First-principles data

Compound  Symmetry  Method  ΔEf [eV per atom]
YLuAl2O6  No. 164  PBE  -3.26